First-principles data

compound; case; functional; remark; result
wurtzite-type Al0.67Sc0.33N with boron substituted on 8.33% of the cation sites; (0001) film, εxx = εyy = 0%, single SQS cell (Al28Sc16B4N48); PBEsol; the same calculation in HSE06 missed its lab check; theoretical band gap (counting any defect levels) 2.35 eV
amorphous InGaZnO4 quenched at 3 K/ps; "Zn atom (bonded to 4 O; 3.32 Å from the defect) at interstitial H (charge -1; as H on metal; nearest metals Zn at 1.6 Å, Zn at 1.7 Å, Ga at 2.7 Å, In at 2.9 Å and In at 3.3 Å)"; LAK on r2SCAN geometries; "such values missed their lab check; a learned potential made the glass; usually not the lowest form at this charge"; quadrupole coupling C_Q of ⁶⁷Zn -31.0 MHz
the gas-phase dissociative ionization e⁻ + TiCl3(NHMe) → TiCl3⁺ + NHMe + 2 e⁻; -; PBE0-D3(BJ)//ωB97X-D3(BJ); not checked against measurements; thermochemical threshold energy at 0 K 12.11 eV
the aqueous equilibrium [BF2(OH)(H2O)] ⇌ [BF2(OH)2]⁻ + H⁺; -; ωB97M-V/SMD//B3LYP-D4 with no outer waters and a literature proton hydration energy; "this method missed its lab check; the method's mean absolute error on like measurements is 4.1 log units"; "pKa at 25 °C -2.1; standard Gibbs energy of reaction at 25 °C -12.1 kJ/mol"